Relaxed structures from a DFT study of these cases:
- N on O's site with added F near the interface of amorphous HfO2 on amorphous In2O3
- N on O's site near the interface of amorphous HfO2 on amorphous In2O3

They can include metastable forms and reference structures, such as a clean host or a free molecule. Learned potentials proposed many of the starting structures, and made any amorphous part.

A periodic cell (FHf40In52NO157, charge +2), relaxed in r2SCAN:
251
Lattice="11 0 0 0 11 0 0 0 26.2338" pbc="T T T"
O 10.912 9.507 0.045
Hf 5.649 5.451 0.346
O 9.541 7.204 0.346
Hf 7.742 8.159 0.258
O 5.836 9.466 0.283
O 10.979 4.574 0.441
O 3.945 6.416 0.5
In 9.823 0.234 0.617
O 1.077 0.838 0.56
In 1.826 5.683 0.593
O 7.723 0.888 0.724
O 2.729 3.684 0.994
O 2.81 9.675 1.131
In 5.719 0.339 1.391
In 0.772 2.898 1.403
In 4.312 8.262 1.386
O 3.776 1.277 1.585
O 6.545 7.16 1.648
O 8.671 9.397 1.692
O 9.917 1.978 1.867
In 10.751 8.345 1.928
In 7.933 2.838 2.031
O 5.577 4.593 2.122
O 1.55 7.263 2.081
In 2.135 0.154 2.451
O 6.092 2.017 2.626
In 4.176 3.071 2.693
O 1.034 4.764 2.889
O 8.22 4.655 3.131
O 0.223 10.186 3.112
O 5.626 10.155 3.225
O 1.379 1.951 3.289
In 7.494 9.173 3.346
In 6.452 5.957 3.446
O 4.289 7.469 3.377
In 10.153 5.321 3.559
O 10.014 7.428 3.715
In 2.367 6.439 3.792
In 10.306 1.384 3.886
O 8.268 1.909 4.035
O 3.49 4.53 4.187
In 6.335 0.939 4.514
O 7.149 7.569 4.516
O 2.717 10.539 4.468
O 4.318 2.015 4.613
O 10.425 3.407 4.721
In 1.567 3.603 4.655
In 4.259 9.038 4.805
O 7.874 10.399 4.964
In 0.853 9.608 5.092
O 2.271 8.03 5.299
In 8.28 3.586 5.351
O 6.37 5.027 5.374
O 1.26 5.585 5.568
In 8.983 7.5 5.615
O 10.693 0.441 5.688
O 9.211 5.472 5.659
In 4.77 3.733 5.801
In 3.197 0.88 6.072
O 6.675 2.436 6.106
O 5.138 10.727 6.103
O 1.799 2.545 6.443
O 10.392 8.854 6.472
O 4.645 7.935 6.614
In 8.988 10.512 6.657
In 10.725 4.876 6.966
In 6.052 6.382 6.995
In 2.613 6.681 6.992
O 7.615 7.917 7.146
O 4.213 5.214 7.306
O 4.207 2.334 7.396
O 9.611 3.038 7.373
In 0.288 1.511 7.498
O 1.888 10.833 7.467
In 6.009 1.341 7.702
In 5.773 9.363 7.773
O 1.525 4.938 8.107
O 7.423 10.789 8.074
O 10.063 6.51 8.246
O 10.126 10.978 8.418
In 2.887 3.49 8.498
O 7.266 5.216 8.52
In 0.238 9.075 8.545
O 1.717 7.61 8.631
O 4.715 10.949 8.874
In 8.221 7.142 9.063
O 6.055 7.792 9.111
In 8.584 3.432 9.22
O 1.439 2.04 9.315
In 2.642 0.205 9.448
O 6.634 2.464 9.386
In 0.601 5.979 9.649
O 9.396 8.802 9.816
O 10.3 4.283 9.927
In 5.887 4.624 9.973
In 8.593 10.774 10.027
O 4.068 3.707 10.195
O 1.269 9.885 10.272
In 5.567 1.023 10.622
O 9.205 1.745 10.596
O 6.604 10.163 10.852
In 0.282 2.773 10.999
O 3.614 0.959 11.15
O 5.01 6.181 11.103
In 5.813 8.12 11.131
O 7.494 4.301 11.328
O 1.565 4.741 11.263
O 0.166 7.096 11.341
O 7.7 7.147 11.399
In 3.515 4.993 11.86
In 9.419 8.197 11.922
In 1.536 8.695 11.883
In 8.219 2.612 12.34
O 8.723 10.191 12.328
O 6.446 1.456 12.458
O 1.113 1.85 12.724
O 10.128 3.635 12.714
In 0.169 5.422 12.762
In 3.183 1.852 12.916
F 2.475 10.306 12.932
In 7.538 5.653 12.982
O 5.382 8.918 13.07
In 6.779 10.514 13.12
O 4.284 3.613 13.221
O 10.933 8.934 13.275
O 3.413 6.586 13.384
O 9.445 6.577 13.515
N 2.417 7.569 13.504
O 9.226 1.607 13.93
In 9.983 10.664 13.943
O 5.763 6.009 14.1
O 1.311 6.835 14.059
O 7.266 3.737 14.157
O 1.351 4.216 14.167
Hf 0.153 2.631 14.477
O 3.713 0.978 14.7
Hf 4.659 7.825 14.675
Hf 5.31 4.168 14.917
In 2.196 10.456 14.987
O 6.999 0.317 15.145
O 0.474 0.565 15.103
Hf 10.432 7.631 15.108
O 9.066 9.207 15.198
O 9.692 3.654 15.504
Hf 8.025 2.344 15.565
Hf 2.083 5.439 15.651
O 6.274 8.153 15.738
O 1.028 8.783 15.733
O 3.906 9.571 15.823
O 3.522 3.955 15.882
O 0.11 5.891 16.034
O 3.312 7.037 16.11
Hf 5.04 0.559 16.188
O 5.962 2.539 16.196
O 8.81 6.635 16.287
O 9.259 1.014 16.483
O 1.049 2.533 16.473
O 5.947 5.294 16.681
Hf 8.259 10.281 16.748
Hf 9.575 4.886 17.097
Hf 7.042 7.064 17.137
Hf 2.359 8.512 17.244
Hf 0.187 0.801 17.425
O 8.151 3.311 17.389
O 6.139 10.369 17.388
O 10.236 9.965 17.544
O 2.01 5.06 17.594
O 1.838 10.514 17.569
O 3.888 1.179 17.677
Hf 2.671 3.101 17.689
O 8.165 8.584 18.022
Hf 6.427 4.01 18.107
O 0.824 7.524 18.172
O 4.513 3.528 18.537
O 7.775 5.57 18.482
O 10.701 4.508 18.719
O 8.083 10.97 18.778
O 1.576 1.652 18.894
O 6.017 7.688 19.046
Hf 10.2 8.562 19.017
O 3.231 9.034 19.034
O 10.165 1.587 19.057
Hf 6.598 9.687 19.207
Hf 3.023 0.137 19.317
Hf 1.315 5.828 19.42
O 2.203 3.839 19.697
O 3.229 6.296 19.719
O 9.101 7.229 20.036
Hf 0.265 2.982 20.105
O 4.958 10.531 20.054
O 6.17 4.493 20.204
Hf 8.949 0.691 20.437
Hf 7.231 6.394 20.379
O 10.41 9.981 20.366
Hf 4.16 3.661 20.531
Hf 4.029 7.821 20.509
O 0.516 7.57 20.624
O 3.799 1.675 20.722
O 7.188 1.85 20.672
O 7.249 10.213 21.112
O 1.979 10.757 21.133
O 0.348 4.955 21.166
O 9.61 2.531 21.353
O 8.534 5.121 21.37
O 5.556 6.981 21.459
Hf 5.678 0.765 21.62
Hf 0.88 9.186 21.828
Hf 7.468 3.521 21.89
Hf 9.97 6.551 21.906
O 1.133 2.485 21.955
O 3.259 4.716 21.98
O 2.797 8.149 22.03
O 7.888 7.556 22.139
O 5.383 2.842 22.257
O 9.299 0.187 22.425
O 10.056 8.559 22.719
Hf 2.498 1.084 22.793
O 4.256 10.933 22.757
Hf 8.12 9.581 22.926
Hf 1.387 4.441 23.008
O 6.441 4.907 23.098
O 0.777 6.487 23.136
Hf 10.267 1.802 23.283
Hf 6.43 6.91 23.44
O 6.79 0.399 23.519
O 8.253 2.896 23.596
Hf 4.464 4.404 23.618
O 0.823 0.546 23.707
O 6.198 8.924 23.66
O 2.992 2.828 23.809
O 4.529 6.474 23.893
O 1.2 9.031 23.881
O 10.84 3.649 24.01
O 9.38 6.269 23.983
Hf 2.617 7.307 24.014
O 2.532 5.219 24.518
Hf 5.019 10.325 24.57
Hf 10.493 7.888 24.762
O 3.124 0.453 24.867
O 3.551 8.915 24.945
O 8.608 9.047 24.857
O 9.384 1.168 25.029
Hf 7.435 1.788 25.107
In 9.433 4.663 25.308
O 6.909 6.587 25.414
O 5.029 3.88 25.495
O 5.482 1.137 25.596
O 1.291 7.331 25.628
Hf 1.82 10.098 25.598
In 3.556 2.258 25.872
O 7.807 3.642 26.224

A periodic cell (FHf40In52NO157, charge +1, net moment 1 μB), relaxed in r2SCAN:
251
Lattice="11 0 0 0 11 0 0 0 26.2338" pbc="T T T"
Hf 7.736 8.126 0.205
O 5.849 9.458 0.243
Hf 5.576 5.477 0.312
O 9.54 7.146 0.264
O 0.002 4.568 0.393
O 1.076 0.827 0.549
O 3.894 6.45 0.522
In 9.848 0.223 0.618
In 1.81 5.699 0.591
O 7.743 0.862 0.728
O 2.734 3.678 0.975
O 2.808 9.671 1.095
In 5.74 0.337 1.373
In 0.777 2.902 1.389
In 4.33 8.289 1.412
O 3.794 1.27 1.572
O 6.512 7.185 1.634
O 8.675 9.338 1.652
O 9.916 1.986 1.862
In 10.729 8.328 1.89
In 7.938 2.856 2.027
O 5.589 4.601 2.087
O 1.523 7.265 2.079
In 2.135 0.148 2.426
O 6.107 2.014 2.622
In 4.192 3.067 2.677
O 1.023 4.769 2.874
O 8.248 4.696 3.067
O 0.204 10.193 3.051
O 5.629 10.15 3.199
O 1.387 1.956 3.268
In 7.49 9.158 3.313
In 6.484 5.938 3.441
O 4.268 7.488 3.392
In 10.158 5.343 3.599
O 10.02 7.46 3.73
In 2.368 6.443 3.785
In 10.305 1.422 3.883
O 8.264 1.962 4.065
O 3.506 4.51 4.157
In 6.345 0.933 4.538
O 7.154 7.569 4.503
O 2.691 10.548 4.466
O 4.348 1.992 4.622
In 1.576 3.611 4.639
O 10.432 3.421 4.731
In 4.246 9.041 4.839
O 7.894 10.406 4.918
In 0.804 9.591 5.018
O 2.245 8.047 5.285
In 8.295 3.586 5.442
O 6.406 5.003 5.395
O 1.276 5.59 5.554
In 8.951 7.52 5.645
O 10.728 0.471 5.668
O 9.23 5.491 5.668
In 4.796 3.702 5.794
In 3.204 0.869 6.089
O 5.11 10.682 6.133
O 6.693 2.387 6.179
O 1.842 2.57 6.423
O 10.367 8.895 6.453
O 4.623 7.9 6.631
In 8.999 10.573 6.624
In 10.761 4.938 7.004
In 2.622 6.726 6.989
In 6.016 6.32 7.11
O 4.175 5.179 7.221
O 7.563 7.874 7.193
O 9.643 3.098 7.402
In 0.334 1.588 7.506
O 4.212 2.315 7.453
O 1.895 10.892 7.543
In 6.009 1.339 7.821
In 5.752 9.303 7.856
O 7.424 10.76 8.047
O 1.564 5.034 8.131
O 10.121 6.525 8.251
O 10.139 0.084 8.364
In 2.961 3.603 8.503
In 0.331 9.216 8.527
O 7.285 5.156 8.567
O 1.751 7.707 8.617
O 4.743 10.902 8.974
In 8.288 7.133 9.062
O 5.899 7.63 9.14
O 1.499 2.172 9.337
In 8.673 3.479 9.293
In 2.682 0.329 9.502
O 6.627 2.392 9.543
In 0.697 6.091 9.706
O 9.527 8.838 9.702
O 10.412 4.407 9.933
In 8.675 10.817 9.956
O 4.02 4.251 10.147
In 6.019 4.514 10.142
O 1.279 10.035 10.33
O 9.335 1.828 10.597
In 5.656 0.81 10.793
O 6.773 10.023 10.823
In 0.341 2.955 11.041
O 3.675 1.188 11.151
O 7.892 7.19 11.18
In 5.871 8.023 11.187
O 7.792 4.26 11.263
O 0.358 7.202 11.425
O 1.65 4.86 11.506
O 3.703 7.669 11.663
O 5.668 5.873 11.766
In 9.546 8.264 11.845
In 1.66 8.805 11.908
In 3.654 5.225 12.042
O 9.084 10.352 12.044
In 8.29 2.61 12.389
O 6.702 1.247 12.505
O 0.931 1.756 12.706
O 10.193 3.752 12.843
In 7.618 5.745 12.842
In 3.083 1.964 12.951
In 0.191 5.574 12.966
N 3.329 8.098 12.957
F 2.306 10.595 13.003
O 4.417 3.535 13.14
O 5.899 8.784 13.182
In 7.269 10.353 13.243
In 10.576 0.069 13.275
O 0.046 9.033 13.315
O 9.411 6.779 13.435
O 9.264 1.613 13.981
O 7.246 3.711 14.154
O 3.956 5.91 14.178
O 1.526 4.077 14.251
Hf 0.135 2.729 14.578
O 6.463 6.263 14.576
Hf 4.811 7.913 14.702
O 8.746 9.347 14.68
O 3.603 1.21 14.777
Hf 5.315 4.312 14.82
O 0.731 6.494 14.78
O 6.939 0.409 15.147
O 0.466 0.616 15.112
Hf 10.433 8.086 15.128
In 2.282 10.589 15.124
Hf 2.387 5.527 15.532
Hf 7.983 2.273 15.58
O 9.691 3.677 15.64
O 1.286 8.838 15.613
O 4.128 9.748 15.608
O 6.361 8.498 15.9
O 3.581 3.884 15.966
Hf 5.026 0.647 16.147
O 5.941 2.63 16.206
O 9.21 6.527 16.256
O 3.385 7.23 16.288
Hf 7.203 6.845 16.524
Hf 8.095 10.088 16.487
O 9.137 0.876 16.571
O 0.9 2.467 16.603
O 5.758 5.338 16.718
O 10.101 9.407 16.887
Hf 9.423 4.742 17.308
Hf 0.085 0.773 17.372
O 1.745 5.066 17.39
Hf 2.196 8.423 17.376
O 8.072 3.234 17.467
O 6.266 10.711 17.494
O 3.745 1.119 17.622
Hf 2.595 3.112 17.638
O 1.651 10.442 17.632
O 7.917 8.366 17.809
Hf 6.278 3.977 18.018
O 0.609 7.446 18.091
O 7.692 5.603 18.284
O 4.434 3.417 18.542
O 10.63 4.429 18.799
Hf 9.903 8.614 18.814
O 8.51 10.393 18.798
O 1.521 1.618 18.93
O 10.101 1.553 19.022
O 3.135 9.03 19.114
Hf 6.604 9.646 19.122
Hf 2.971 0.126 19.325
O 5.862 7.799 19.307
Hf 1.227 5.793 19.39
O 3.148 6.305 19.535
O 2.162 3.862 19.624
O 9.071 7.19 19.925
O 4.966 10.593 19.954
Hf 0.271 2.893 20.125
O 6.148 4.451 20.095
Hf 7.159 6.386 20.245
O 10.554 9.895 20.203
Hf 8.963 0.589 20.417
Hf 4.131 3.615 20.52
Hf 4.049 7.699 20.471
O 7.22 1.77 20.574
O 0.531 7.396 20.626
O 3.726 1.649 20.737
O 7.232 10.207 21.041
O 0.321 4.877 21.178
O 1.967 10.719 21.185
O 9.61 2.458 21.332
O 8.464 5.1 21.278
Hf 5.658 0.726 21.542
O 5.484 6.688 21.493
Hf 0.882 9.074 21.713
Hf 7.471 3.461 21.822
Hf 9.93 6.5 21.836
O 1.125 2.431 21.972
O 3.231 4.688 21.953
O 7.821 7.554 22.004
O 2.81 8.048 22.017
O 5.397 2.807 22.151
O 9.36 0.088 22.354
O 10.038 8.497 22.618
O 4.276 10.899 22.726
Hf 2.494 1.025 22.806
Hf 8.079 9.53 22.875
Hf 1.354 4.409 23.012
O 6.473 4.776 23.153
O 0.687 6.431 23.186
Hf 10.257 1.75 23.277
Hf 6.49 6.793 23.385
O 6.808 0.303 23.483
O 8.237 2.763 23.506
Hf 4.46 4.373 23.602
O 6.186 8.821 23.628
O 0.838 0.56 23.808
O 3.013 2.795 23.794
O 1.179 9.007 23.803
O 9.254 6.251 23.892
O 10.79 3.616 23.993
O 4.58 6.413 23.965
Hf 2.641 7.283 23.99
O 2.53 5.2 24.485
Hf 5.047 10.279 24.534
Hf 10.497 7.847 24.677
O 8.608 8.988 24.786
O 3.16 0.411 24.856
O 3.544 8.891 24.895
O 9.376 1.083 24.999
Hf 7.454 1.75 25.09
In 9.426 4.707 25.303
O 6.913 6.535 25.411
O 5.007 3.866 25.494
Hf 1.804 10.069 25.541
O 5.507 1.111 25.56
O 1.3 7.344 25.594
In 3.559 2.229 25.859
O 7.864 3.572 26.171
O 10.898 9.48 26.23

A periodic cell (FHf40In52NO157, charge -2), relaxed in r2SCAN:
251
Lattice="11 0 0 0 11 0 0 0 26.2338" pbc="T T T"
O 10.908 9.493 0.055
O 0.045 4.542 0.227
Hf 5.342 5.546 0.184
O 5.839 9.532 0.239
O 9.514 7.191 0.289
Hf 7.758 8.22 0.267
O 1.104 0.84 0.548
In 9.817 0.243 0.574
O 7.727 0.892 0.69
O 3.762 6.606 0.652
In 1.677 5.776 0.851
O 2.76 3.728 0.98
O 2.786 9.669 1.155
In 5.756 0.428 1.373
In 0.762 2.919 1.365
In 4.42 8.413 1.547
O 3.797 1.306 1.586
O 8.713 9.48 1.683
O 9.922 1.972 1.818
O 6.592 7.556 1.896
In 7.992 2.935 1.992
O 5.567 4.824 2.016
In 10.69 8.505 2.052
O 1.343 7.294 2.355
In 2.16 0.179 2.475
O 6.11 2.183 2.528
In 4.202 3.219 2.618
O 0.918 4.69 2.69
O 8.351 4.798 2.949
O 0.265 10.254 3.245
O 5.719 10.264 3.188
O 1.375 1.971 3.275
In 6.662 5.99 3.405
In 7.503 9.103 3.375
O 4.21 7.737 3.527
O 9.648 7.532 3.65
In 10.229 5.452 3.686
In 10.287 1.381 3.855
O 8.258 1.995 3.983
In 2.424 6.654 4.02
O 3.426 4.692 4.146
In 6.394 1.034 4.477
O 4.348 2.219 4.519
O 2.791 10.619 4.481
O 10.38 3.42 4.629
In 1.523 3.689 4.559
O 7 7.6 4.731
O 7.965 10.403 4.946
In 4.404 9.224 5.011
O 6.516 5.009 5.307
O 0.915 5.68 5.253
In 0.989 9.825 5.353
In 8.382 3.594 5.483
O 2.358 8.136 5.583
O 10.628 0.55 5.715
In 4.822 3.881 5.734
In 8.974 7.614 5.676
O 9.208 5.567 5.768
O 5.184 0.002 6.005
In 3.262 1.082 6.001
O 6.759 2.439 6.131
O 1.811 2.696 6.378
O 10.435 8.918 6.504
In 8.964 10.536 6.731
O 4.812 8.228 6.865
In 6.222 6.499 6.956
In 10.81 5.099 7.073
O 4.365 5.456 7.081
O 4.259 2.519 7.342
O 9.708 3.174 7.333
In 2.972 7.028 7.311
O 7.739 8.027 7.331
O 1.911 10.949 7.294
In 0.291 1.628 7.454
In 5.999 1.375 7.714
O 1.742 5.215 7.983
O 7.441 10.843 8.206
O 10.18 0.059 8.41
O 10.284 6.693 8.4
In 5.919 9.286 8.405
In 2.914 3.59 8.482
O 7.486 5.133 8.454
In 0.187 9.066 8.662
O 4.633 0.008 8.791
O 1.837 7.812 8.802
O 6.01 7.286 9.143
O 1.483 2.146 9.206
In 8.34 7.069 9.165
In 8.768 3.475 9.253
In 2.579 0.27 9.375
O 6.626 2.464 9.414
O 10.619 4.326 9.749
In 0.904 6.031 9.783
O 9.44 8.906 9.817
O 4.069 4.318 10.001
In 6.087 4.556 9.968
In 8.675 10.919 10.137
O 1.33 9.971 10.364
O 9.525 1.855 10.542
O 6.259 9.741 10.562
In 5.491 0.792 10.671
O 3.544 1.405 10.893
In 0.451 2.86 11.047
O 3.545 7.21 11.142
O 7.906 4.258 11.157
O 7.93 7.186 11.225
In 5.617 7.77 11.207
O 1.664 4.728 11.48
O 0.471 7.164 11.474
O 7.213 0.968 11.755
O 5.755 5.684 11.775
In 2.084 8.577 11.769
In 3.675 5.234 11.938
In 9.659 8.19 11.901
O 8.835 10.106 12.168
In 8.37 2.601 12.31
F 4.952 0.266 12.809
O 1.136 1.717 12.753
O 10.254 3.658 12.785
In 7.691 5.735 12.752
In 3.252 1.837 12.9
In 0.263 5.493 12.993
O 4.364 3.549 13.131
In 6.871 10.272 13.096
O 5.933 8.428 13.199
O 0.071 8.976 13.424
O 9.503 6.663 13.453
N 3.135 9.008 13.478
In 9.996 10.692 13.806
O 9.246 1.588 13.958
O 7.116 3.323 14.002
O 4.021 5.987 14.18
O 1.449 4.096 14.306
Hf 0.186 2.597 14.502
O 6.808 5.84 14.632
Hf 4.464 8.046 14.67
In 2.139 10.323 14.671
O 3.407 1.072 14.81
Hf 5.348 4.246 14.774
O 0.819 6.499 14.778
O 8.725 9.203 14.786
O 6.837 0.311 15.041
O 0.433 0.487 15.139
Hf 10.466 7.939 15.208
Hf 2.43 5.496 15.545
Hf 7.908 2.197 15.551
O 9.653 3.587 15.59
O 1.147 8.847 15.826
O 3.557 3.825 15.939
O 6.16 8.382 15.851
O 3.796 9.737 16.14
Hf 4.811 0.568 16.194
O 5.877 2.598 16.207
O 9.234 6.501 16.321
O 3.331 7.174 16.339
Hf 7.119 6.792 16.44
O 9.07 0.789 16.513
Hf 7.999 10.029 16.508
O 0.876 2.397 16.572
O 5.645 5.343 16.713
O 10.03 9.456 16.987
Hf 9.39 4.675 17.242
Hf 0.054 0.694 17.356
O 8.003 3.206 17.427
O 1.722 5.042 17.39
Hf 2.32 8.55 17.39
O 6.202 10.689 17.461
Hf 2.534 3.089 17.619
O 3.657 1.147 17.686
O 7.816 8.334 17.79
Hf 6.213 3.973 17.98
O 1.498 10.397 17.951
O 0.658 7.489 18.172
O 7.626 5.578 18.253
O 4.375 3.425 18.541
O 10.586 4.423 18.776
Hf 9.917 8.597 18.825
O 8.408 10.378 18.822
O 10.051 1.517 18.993
O 1.469 1.653 18.954
Hf 6.522 9.653 19.128
O 3.169 9.005 19.273
Hf 2.892 0.13 19.396
Hf 1.191 5.815 19.366
O 5.809 7.808 19.441
O 2.106 3.867 19.627
O 3.137 6.232 19.623
O 9.063 7.14 19.913
O 4.946 10.727 19.906
Hf 0.22 2.899 20.097
O 6.107 4.454 20.085
Hf 7.133 6.375 20.219
O 10.461 9.864 20.276
Hf 8.918 0.571 20.399
Hf 4.059 3.636 20.498
O 7.179 1.767 20.574
Hf 4.012 7.617 20.59
O 0.512 7.4 20.713
O 3.63 1.678 20.811
O 7.149 10.202 21.066
O 0.279 4.907 21.177
O 1.909 10.704 21.234
O 9.566 2.457 21.294
O 8.408 5.114 21.319
Hf 5.611 0.744 21.54
O 5.487 6.618 21.616
Hf 7.425 3.457 21.805
Hf 0.835 9.067 21.783
Hf 9.873 6.522 21.855
O 1.074 2.44 21.974
O 3.19 4.696 21.954
O 7.806 7.586 21.987
O 5.361 2.83 22.141
O 2.774 7.978 22.142
O 9.3 0.097 22.35
O 10.006 8.509 22.683
O 4.247 10.875 22.721
Hf 2.468 1.036 22.814
Hf 8.035 9.538 22.884
Hf 1.295 4.431 23.004
Hf 10.226 1.748 23.234
O 6.482 4.732 23.243
O 0.514 6.393 23.313
O 6.771 0.276 23.495
O 8.198 2.708 23.451
Hf 6.613 6.737 23.461
Hf 4.431 4.375 23.575
O 6.186 8.771 23.678
O 0.801 0.547 23.785
O 2.98 2.796 23.806
O 10.697 3.632 23.918
O 9.013 6.3 23.909
O 1.158 8.971 23.887
Hf 2.643 7.274 24.122
O 4.667 6.361 24.193
O 2.538 5.214 24.414
Hf 5.047 10.276 24.539
Hf 10.466 7.852 24.744
O 8.603 9.054 24.828
O 3.139 0.403 24.853
O 3.547 8.897 24.947
O 9.362 1.098 24.971
Hf 7.428 1.762 25.073
In 9.397 4.723 25.265
O 5.477 1.137 25.533
O 4.948 3.847 25.482
O 6.851 6.605 25.598
Hf 1.811 10.071 25.602
O 1.276 7.318 25.688
In 3.517 2.22 25.87
O 7.885 3.552 26.119

A periodic cell (FHf40In52NO157, charge +2, net moment 2 μB), relaxed in r2SCAN:
251
Lattice="11 0 0 0 11 0 0 0 26.2338" pbc="T T T"
O 10.896 9.49 0.002
Hf 7.731 8.135 0.219
Hf 5.565 5.495 0.308
O 9.535 7.156 0.274
O 5.84 9.469 0.25
O 10.98 4.577 0.429
O 1.075 0.836 0.549
O 3.877 6.461 0.514
In 9.837 0.226 0.628
In 1.8 5.7 0.62
O 7.736 0.87 0.738
O 2.726 3.687 0.976
O 2.801 9.695 1.097
In 5.729 0.349 1.378
In 0.776 2.896 1.383
In 4.307 8.297 1.408
O 3.79 1.286 1.578
O 6.492 7.187 1.618
O 8.677 9.349 1.66
O 9.918 1.984 1.872
In 10.746 8.343 1.89
In 7.939 2.856 2.026
O 5.578 4.613 2.079
O 1.548 7.29 2.084
In 2.139 0.161 2.438
O 6.106 2.026 2.628
In 4.195 3.08 2.686
O 1.044 4.79 2.884
O 8.235 4.691 3.09
O 0.211 10.204 3.066
O 5.618 10.176 3.217
O 1.388 1.969 3.271
In 7.483 9.203 3.316
In 6.461 5.96 3.426
O 4.28 7.498 3.394
In 10.16 5.336 3.567
O 10.06 7.45 3.715
In 2.373 6.458 3.795
In 10.31 1.427 3.897
O 8.27 1.969 4.065
O 3.516 4.529 4.171
In 6.346 0.962 4.545
O 7.172 7.582 4.465
O 2.7 10.568 4.484
O 4.351 2.016 4.638
In 1.591 3.615 4.642
O 10.445 3.434 4.739
In 4.251 9.057 4.837
O 7.89 10.429 4.935
In 0.821 9.604 5.031
O 2.262 8.057 5.295
In 8.289 3.622 5.403
O 6.397 5.039 5.386
O 1.309 5.591 5.576
In 8.981 7.535 5.587
O 10.734 0.479 5.687
O 9.243 5.504 5.655
In 4.794 3.736 5.81
In 3.216 0.886 6.109
O 5.123 10.709 6.144
O 6.704 2.43 6.175
O 1.848 2.574 6.436
O 10.385 8.898 6.458
O 4.639 7.934 6.645
In 9.006 10.566 6.636
In 10.776 4.931 6.972
In 2.625 6.731 7.001
In 6.056 6.368 7.071
O 7.621 7.916 7.125
O 4.206 5.218 7.276
O 9.674 3.108 7.433
In 0.341 1.597 7.52
O 4.229 2.347 7.455
O 1.908 10.89 7.575
In 6.042 1.393 7.824
In 5.777 9.359 7.821
O 7.442 10.795 8.072
O 1.564 5.012 8.156
O 10.101 6.446 8.287
O 10.149 0.093 8.384
In 2.969 3.601 8.526
In 0.34 9.251 8.524
O 7.293 5.177 8.569
O 1.672 7.687 8.59
In 8.305 7.172 9.021
O 4.766 10.976 8.982
O 6.081 7.696 9.091
In 8.683 3.521 9.3
O 1.524 2.15 9.37
In 2.699 0.314 9.537
O 6.639 2.449 9.55
In 0.669 6.046 9.72
O 9.533 8.852 9.725
In 8.69 10.841 9.984
O 10.402 4.37 10.06
In 6 4.587 10.117
O 4.043 4.09 10.229
O 1.271 10.053 10.376
O 3.848 8.289 10.483
O 9.304 1.837 10.621
In 5.613 0.918 10.79
O 6.75 10.117 10.873
N 3.128 7.419 11.008
In 0.346 2.845 11.084
In 5.984 8.122 11.134
O 7.905 7.192 11.194
O 3.627 0.985 11.325
O 7.713 4.316 11.33
O 1.634 4.803 11.532
O 0.292 7.147 11.456
O 5.557 6.047 11.676
In 9.538 8.263 11.867
In 1.604 8.745 11.876
In 3.62 5.239 12.03
O 9.013 10.309 12.094
In 8.283 2.648 12.398
O 6.655 1.34 12.512
O 1.007 1.657 12.769
In 7.558 5.805 12.849
O 10.205 3.681 12.872
In 3.079 2.107 12.975
In 0.144 5.518 12.951
O 4.456 3.612 13.164
O 5.723 8.814 13.156
In 7.109 10.406 13.186
O 0.165 9.028 13.354
O 9.387 6.796 13.474
F 3.038 8.974 13.468
In 10.225 10.86 13.662
O 9.228 1.635 14.012
O 3.859 6.075 14.089
O 7.255 3.728 14.214
O 1.552 4.025 14.248
O 3.642 0.959 14.591
Hf 0.165 2.667 14.569
O 6.402 6.262 14.577
O 8.822 9.402 14.661
O 0.718 6.446 14.755
Hf 4.755 7.982 14.77
Hf 5.343 4.337 14.855
In 2.268 10.446 14.998
O 6.926 0.378 15.133
O 0.505 0.544 15.156
Hf 10.439 7.995 15.195
Hf 2.385 5.524 15.516
Hf 7.968 2.265 15.604
O 9.713 3.632 15.665
O 1.269 8.781 15.697
O 6.353 8.493 15.848
O 3.587 3.892 15.937
O 4.03 9.702 15.887
Hf 4.984 0.63 16.176
O 5.915 2.618 16.201
O 9.19 6.502 16.257
O 3.418 7.18 16.323
Hf 8.091 10.085 16.512
O 9.16 0.843 16.558
O 0.935 2.442 16.585
Hf 7.193 6.837 16.554
O 5.756 5.334 16.743
O 10.057 9.32 16.892
Hf 9.417 4.707 17.312
Hf 0.124 0.783 17.415
O 1.728 5.063 17.37
Hf 2.276 8.434 17.427
O 8.059 3.206 17.488
O 6.266 10.724 17.48
O 3.69 1.145 17.585
Hf 2.585 3.134 17.653
O 7.862 8.356 17.802
O 1.595 10.405 17.759
Hf 6.276 3.967 18.05
O 0.643 7.459 18.099
O 7.69 5.594 18.287
O 4.429 3.408 18.549
O 10.628 4.429 18.797
Hf 9.934 8.611 18.847
O 8.505 10.385 18.79
O 1.522 1.654 18.936
O 10.101 1.561 19.03
Hf 6.588 9.666 19.139
O 3.194 9.053 19.167
O 5.851 7.824 19.349
Hf 2.962 0.142 19.363
Hf 1.214 5.809 19.388
O 3.13 6.338 19.499
O 2.16 3.889 19.627
O 9.06 7.199 19.922
O 4.987 10.695 19.918
Hf 0.264 2.91 20.146
O 6.139 4.459 20.098
O 10.534 9.913 20.232
Hf 7.154 6.396 20.258
Hf 8.96 0.593 20.424
Hf 4.121 3.625 20.533
Hf 4.039 7.676 20.509
O 7.223 1.785 20.578
O 0.508 7.424 20.618
O 3.688 1.672 20.774
O 7.226 10.216 21.044
O 0.313 4.894 21.176
O 1.956 10.726 21.186
O 9.607 2.465 21.34
O 8.461 5.108 21.279
O 5.481 6.669 21.509
Hf 5.66 0.75 21.558
Hf 0.874 9.084 21.739
Hf 7.476 3.47 21.836
Hf 9.921 6.511 21.849
O 1.12 2.447 21.981
O 3.229 4.714 21.951
O 7.816 7.561 22.006
O 2.792 8.046 22.037
O 5.397 2.819 22.151
O 9.347 0.103 22.364
O 10.029 8.508 22.631
O 4.272 10.896 22.718
Hf 2.501 1.043 22.811
Hf 8.072 9.541 22.887
Hf 1.349 4.424 23.019
O 6.475 4.781 23.163
O 0.679 6.442 23.186
Hf 10.255 1.759 23.29
Hf 6.499 6.798 23.402
O 6.801 0.313 23.484
O 8.239 2.769 23.515
Hf 4.458 4.389 23.608
O 6.178 8.828 23.627
O 0.838 0.564 23.805
O 3.013 2.811 23.79
O 1.172 9.011 23.823
O 9.243 6.259 23.896
O 10.791 3.627 24.006
O 4.586 6.424 23.986
Hf 2.635 7.29 24.02
O 2.53 5.208 24.485
Hf 5.042 10.286 24.538
Hf 10.488 7.856 24.692
O 8.596 8.996 24.795
O 3.162 0.431 24.851
O 3.534 8.906 24.91
O 9.373 1.087 25.009
Hf 7.451 1.76 25.102
In 9.422 4.72 25.316
O 6.923 6.538 25.416
O 5.006 3.873 25.493
Hf 1.796 10.101 25.544
O 5.506 1.118 25.563
O 1.28 7.327 25.604
In 3.564 2.245 25.863
O 7.865 3.575 26.177
